Simulation summary

We ran PBEsol on the (100) monoclinic TiO surface (12.3 Å thick layer) and found that its calculated energy gap is 0.0 eV.

When BiSbSTe$_{2}$ (Cm, monoclinic) is calculated with r2SCAN, the calculated energy gap is 0.7 eV.